First-principles data

1. wurtzite GaN (space group P63mc), interstitial As, charge +3: r²SCAN distance between As and its nearest Ga neighbour 2.48 angstrom, As–Ga stretching force constant for the nearest Ga atom 8.5 eV/Å², separation of arsenic from its 2nd nearest neighbouring gallium atom 2.51 angstrom, bond-stretching force constant between arsenic and its 2nd closest gallium atom 7.4 eV/Å², As–N distance (4th nearest N atom) 2.51 angstrom, As–N stretching force constant for the 4th nearest N atom 0.0 eV/Å²